DFT results

* α-cristobalite SiO2(101) with 4.9 single silanols per nm², reaction O-SiH3* + tBuOH → O-SiH2(OtBu)* + H2 (co-reactant's ligand exchange; following O-H* + SiH3(NiPr2) → O-SiH3* + HNiPr2; the grafted Si is bonded to one O of the surface), 1.63 nm² cell: transition-state theory on rev-vdW-DF2//r2SCAN+rVV10 (remark: r2SCAN+rVV10 missed its lab check on barriers; a higher saddle may lie on the way) log10 of the first-order rate constant in s⁻¹ for barrier crossing from the adsorbed state at 100 °C -7.5, log10 of the first-order rate constant in s⁻¹ for barrier crossing from the adsorbed state at 200 °C -3.6, log10 of the first-order rate constant in s⁻¹ for barrier crossing from the adsorbed state at 300 °C -1.1, log10 of the first-order rate constant in s⁻¹ for barrier crossing from the adsorbed state at 400 °C 0.7
* β-Si3N4(0001) with 6.0 Si-H and 6.0 NH per nm², etch step (*N)2(*NH)SiH + HF(g) + NH3(g) → (*N)2SiHF···*NH2 + NH3(g) (HF adding across the Si-N back bond (to *NH), with NH3 as the proton's relay), 1.50 nm² cell: transition-state theory on rev-vdW-DF2//r2SCAN+rVV10 (remark: r2SCAN+rVV10 missed its lab check on barriers; the products lie above the transition state) base-10 logarithm of the first-order rate constant in s⁻¹ for reaction of the adsorbed reactant at 25 °C -7.2, base-10 logarithm of the first-order rate constant in s⁻¹ for reaction of the adsorbed reactant at 250 °C 0.6, base-10 logarithm of the first-order rate constant in s⁻¹ for reaction of the adsorbed reactant at 600 °C 4.7
* Ge(100)-(2×1) with one SH and one H on each dimer, all SH on the same side of the dimer row, etch step (*Ge)2(*GeH)Ge(SH) + HF(g) + H2O(g) → (*Ge)2GeF(SH) + *GeH2 + H2O(g) (HF breaking the Ge-Ge dimer bond, with H2O as the proton's relay), site Ge coordinated initially by S (2.26 Å) plus Ge (2.45, 2.46, 2.50 Å), 1.28 nm² surface cell: transition-state theory on r2SCAN+rVV10 (remark: this method missed its lab check on barriers) log10 of the first-order rate constant in s⁻¹ for reaction of the adsorbed reactant at 25 °C -13.9, log10 of the first-order rate constant in s⁻¹ for reaction of the adsorbed reactant at 250 °C -3.0, log10 of the first-order rate constant in s⁻¹ for reaction of the adsorbed reactant at 600 °C 2.7
* Si0.5Ge0.5(100)-(2×1), with one H on each dimer atom, etch step (*Si)Ge(OH)3 + H2O(g) + H2O(g) → *SiH + Ge(OH)4(g) + H2O(g) (H2O breaking the last Ge-Si back bond, with a second H2O as the proton's relay; once the site has reacted with 2 H2O), at the Ge that starts bonded to O at 1.78, O at 1.79, O at 1.80 and Si at 2.40 Å, whose 2.40 Å bond breaks, 1.22 nm² cell: transition-state theory on HSE06-D3(BJ)//r2SCAN+rVV10 with a ωB97M-V cluster correction (remark: r2SCAN+rVV10 missed its lab check on barriers; one random arrangement of the alloy; the relay never takes the proton) base-10 logarithm of the first-order rate constant in s⁻¹ for reaction of the adsorbed reactant at 25 °C -22.3, base-10 logarithm of the first-order rate constant in s⁻¹ for reaction of the adsorbed reactant at 250 °C -7.5, base-10 logarithm of the first-order rate constant in s⁻¹ for reaction of the adsorbed reactant at 600 °C 0.3